We ran r2SCAN+rVV10//rev-vdW-DF2 on the O-transfer step from adsorbed HCOO to the Ir(100) surface, HCOO* → HCO* + O* (remark: the same calculation in rev-vdW-DF2 missed its lab check) and found that its reaction barrier measured from the adsorbed reactant is 0.73 eV.
We ran rev-vdW-DF2 on the reaction BOC(CH3)(CHC(CH3)(O))* → acac* + B* on Mo(111) (acac: acetylacetonate) (remark: this method missed its lab check) and found that its reaction barrier measured from the adsorbed reactant is 0.82 eV.
We ran optB88-vdW//rev-vdW-DF2 on the reaction Rh(MeCp)(chd)* → Rh(chd)* + (MeCp)* on Rh(211) precovered with 7.9 O per nm² (1.78 nm² cell, chd: 1,3-cyclohexadiene) (remark: the same calculation in rev-vdW-DF2 missed its lab check on clean surfaces' barriers; the layer rearranges into a higher form than its reference, and a lower one may exist; an adsorbate's ring lies on the surface, and has nearly left its metal) and found that its reaction barrier measured from the adsorbed reactant is 0.16 eV.
We ran rev-vdW-DF2 on CH3OH(a) → CH3(a) + OH(a) on Ru(10-15) precovered with 8.9 × 10¹⁴ CO/cm² (periodic surface cell of 1.35 square nanometres) (remark: this method missed its lab check on clean surfaces' barriers; the layer rearranges into a higher form than its reference, and a lower one may exist; the search may have missed a lower arrangement of the layer) and found that its reaction barrier measured from the adsorbed reactant is 1.60 eV, its activation energy of the reverse reaction from the separately adsorbed products is 2.11 eV, its transition-state energy relative to the gas-phase reactant is 0.65 eV and its E_TS(covered) − E_TS(clean), both relative to the gas phase is 0.49 eV.